DFT results

When MoF6(ads) → MoF5(ads) + F(ads) on the Mo(110) surface is calculated with optB88-vdW//rev-vdW-DF2 (remark: this method puts whole depositions too far uphill; an adsorbed state has a lower form, perhaps behind a barrier), the reaction energy relative to isolated adsorbed species, without coadsorbate interactions is -1.82 eV.
We ran rev-vdW-DF2 on r2SCAN+rVV10 geometries on the reaction Si-C + H2O → Si-OH + H-C of one molecule with one Si-C bond in hydrogenated amorphous silicon carbonitride (a-SiCN:H, 21 at.% H, Si46N32C26H28 cell) (one bond chosen for a low TS, 1.92 Å long, coordination 2 N + 2 C at the attacked Si and 1 H + 3 Si at the leaving C, angles to the bond at that C 84°, 111°, 113°) (remark: the same calculation in r2SCAN+rVV10 missed its lab check on reaction energies; the glass is a bond-switching model; this glass's gap and easiest reactions may be those of defects; counted from a lower form of the glass) and found that its energy of the product minus that of the free molecule plus the empty glass is -1.41 eV.
When the fragmentation CHNH(a) → CH(a) + NH(a) on (210)-oriented TiSi with silicon termination (axis convention b < c < a) is calculated with r2SCAN+rVV10//rev-vdW-DF2 (remark: not checked against measurements), the reaction energy relative to isolated adsorbed species, without coadsorbate interactions is -0.98 eV.
We ran r2SCAN+rVV10//rev-vdW-DF2 on MoO2I2* → MoO2I* + I* on the Si-terminated tetragonal MoSi2(112) surface (remark: this method puts whole depositions too far uphill; the surface itself rearranges) and found that its reaction energy relative to isolated adsorbed species, without coadsorbate interactions is -1.04 eV.
When cyclo[C(CHCH)CHCHCHCHCH]* → cyclo[C(CHC)CHCHCHCHCH]* + H* on Ru(10-15) is calculated with r2SCAN+rVV10//rev-vdW-DF2 (remark: not checked against measurements), the reaction energy relative to isolated adsorbed species, without coadsorbate interactions is -0.52 eV.
We ran optB88-vdW//rev-vdW-DF2 on the dissociation of TaNBr2* into TaNBr* and Br* on N-terminated ε-TaN(10-11) (remark: this method puts whole depositions too far uphill) and found that its reaction energy relative to isolated adsorbed species, without coadsorbate interactions is -0.10 eV.
We ran rev-vdW-DF2//r2SCAN+rVV10 on the reaction O-H* + Hf(NEtMe)4 → O-Hf(NEtMe)3* + HNEtMe (first ligand exchange) on m-HfO2(001) surface hydroxylated with 7.6 bridge-bonded OH per nm² (surface cell area 1.06 nm²) (remark: not checked against measurements) and found that its energy of reaction between isolated reactants and isolated products is -1.69 eV, its reaction energy from separated reactants to separated products, best site found is -2.35 eV, its E(adsorbed products) − E(separated reactants), before desorption is -2.18 eV and its desorption energy E_des (gaseous product) is 0.49 eV.
We ran ωB97M-V//r2SCAN+rVV10 on the reaction Ru(tmm)(CO)3 → Ru(tmm)(CO)2* + CO (Ru(tmm)(CO)3 = tricarbonyl(trimethylenemethane)ruthenium) at a full inhibitor layer of trichloro(propyl)silane (bound by Si(nPr)Cl3 + H* → SiC3H7Cl2* + HCl; 2.6 per nm²), less one molecule per cell, on amorphous Si3N4 surface with 4.3 NH2 nm⁻² and 4.3 NH nm⁻² (1.16 nm² surface unit cell) (remark: not checked against measurements; its edge-sharing tetrahedra may be unusually reactive; one patch of a glass that a learned potential made; the slab has a lower form) and found that its energy change of reaction from isolated reactants to adsorbed products is 1.03 eV and its ΔE, separated reactants → separated products is 1.18 eV.
When the reaction C2H5* → CH3CH* + H* on Si-terminated C49-TiSi2(021) (axes a < c < b) is calculated with r2SCAN+rVV10//rev-vdW-DF2 (remark: not checked against measurements), the reaction energy relative to isolated adsorbed species, without coadsorbate interactions is 0.48 eV.
When the reaction Mo((CH3)3CN)(NH3)* → Mo(NH3)* + (CH3)3CN* on Mo/N-terminated β-Mo2N(001) is calculated with RPBE//rev-vdW-DF2 (remark: this method puts whole depositions too far uphill), the reaction energy relative to isolated adsorbed species, without coadsorbate interactions is 0.26 eV.
When the reaction hfac* → CF3C(O)CC(CF3)O* + H* on Rh(211) (hfac: hexafluoroacetylacetonate) is calculated with rev-vdW-DF2 (remark: not checked against measurements), the reaction energy relative to isolated adsorbed species, without coadsorbate interactions is 0.32 eV.
We ran RPBE//rev-vdW-DF2 on the TiCl4* + Al* -> TiCl3* + AlCl* step on the Al-terminated Al3Ti(110) slab (remark: this method puts whole depositions too far uphill) and found that its reaction energy relative to isolated adsorbed species, without coadsorbate interactions is -0.10 eV.
When the reaction O-H* + MoO2Cl2 → O-MoOCl2(OH)* on amorphous MoO3 with 4.1 × 10¹⁴ OH/cm² (model of Mo native oxide) (1.46 nm² surface unit cell) is calculated with HSE06-D3(BJ)//r2SCAN+rVV10 (remark: not checked against measurements; one patch of a glass that a learned potential made), the ΔE, separated reactants → adsorbed products, annealed surface is 0.12 eV.
We ran ωB97M-V//r2SCAN+rVV10 on the reaction Si-H* + Ge2H6 → Si-GeH3* + GeH4 on dimerized Si(100)-(2×1) surface saturated with one H atom per dimer atom (1.18 nm² surface unit cell) (remark: not checked against measurements) and found that its reaction energy (from the separated reactants to the separated products, with the product in its lowest form found) is -0.16 eV.
When the reaction SiI* + H* → HI* + Si* on Si-terminated CoSi2(111) is calculated with r2SCAN+rVV10//rev-vdW-DF2 (remark: not checked against measurements), the reaction energy relative to isolated adsorbed species, without coadsorbate interactions is 1.75 eV.
We ran HSE06-D3(BJ)//r2SCAN+rVV10 on the reaction O-[C3H9Si]* + MoCp2H2 → O-MoH(C5H5)2* + [C3H9Si]H (MoCp2H2 = bis(cyclopentadienyl)dihydridomolybdenum) at a full inhibitor layer of (dimethylamino)trimethylsilane (bound by SiMe3(NMe2) + H* → SiC3H9* + C2H7N; 2.7 per nm²), less one molecule per cell, on non-crystalline Al2O3 with 7.2 surface OH groups per square nanometer (1.11 nm² surface unit cell) (remark: not checked against measurements; one patch of a glass that a learned potential made; the slab has a lower form) and found that its energy change of reaction from isolated reactants to adsorbed products is 1.57 eV and its ΔE, separated reactants → separated products is 1.53 eV.
When the dissociation of adsorbed PH into adsorbed H and P on Al/Ir-terminated IrAl(110) is calculated with rev-vdW-DF2 (remark: not checked against measurements), the reaction energy relative to isolated adsorbed species, without coadsorbate interactions is -0.51 eV.
When the reaction O-H* + MoCl5 → O-MoCl4* + HCl on non-crystalline Ta2O5 with 4.7 surface OH groups per square nanometer (1.27 nm² surface unit cell) is calculated with HSE06-D3(BJ)//r2SCAN+rVV10 (remark: not checked against measurements; one patch of a glass that a learned potential made; other bonds change too; the slab has a lower form), the energy change of reaction from isolated reactants to adsorbed products is -2.53 eV, the ΔE, separated reactants → separated products is -2.26 eV and the desorption energy E_des of the gas-phase product is 0.26 eV.
We ran RPBE//rev-vdW-DF2 on dissociation of adsorbed SiF2I2 into SiFI2* and F* on Si-terminated Mo3Si(110) (remark: not checked against measurements) and found that its reaction energy relative to isolated adsorbed species, without coadsorbate interactions is -0.41 eV.
We ran r2SCAN+rVV10//rev-vdW-DF2 on CH3CH2C(ads) → CH3CHC(ads) + H(ads) on the Ir(111) surface (remark: not checked against measurements) and found that its reaction energy relative to isolated adsorbed species, without coadsorbate interactions is -0.05 eV.
When the elementary step Nb(CH2)(CH3)2Cl2* + * → Nb(CH3)2Cl2* + CH2* on Si-terminated NbSi2(10-12) is calculated with r2SCAN+rVV10//rev-vdW-DF2 (remark: this method puts whole depositions too far uphill; a bond is so stretched that an adsorbate may be little more than its pieces; the surface itself rearranges), the reaction energy relative to isolated adsorbed species, without coadsorbate interactions is -0.70 eV.
When the elementary step N2_ads → 2 N_ads at the Al-terminated RuAl(100) surface is calculated with optB88-vdW//rev-vdW-DF2 (remark: not checked against measurements), the reaction energy relative to isolated adsorbed species, without coadsorbate interactions is -0.60 eV.
When the reaction Si-O + H2 → Si-H + H-O of one molecule with one Si-O bond in porous organosilicate glass (SiCOH) with two methyl groups to three Si (modelled as Si27C18O45H54) (lowest found in a search over such bonds) is calculated with r2SCAN+rVV10 (remark: this method missed its lab check on reaction energies; the glass is a bond-switching model), the energy of the product minus that of the free molecule plus the empty glass is 0.95 eV.
We ran r2SCAN+rVV10//rev-vdW-DF2 on WOCl3(ads) → WOCl2(ads) + Cl(ads) on the W(110) surface (remark: this method puts whole depositions too far uphill) and found that its reaction energy relative to isolated adsorbed species, without coadsorbate interactions is -0.51 eV.